Calculated properties

crystal  space group  functional  E$_{f}$ [eV atom⁻¹]
Ti$_{3}$V$_{3}$Al$_{2}$C$_{4}$  P$\bar{3}$m1  GGA-PBE  -0.70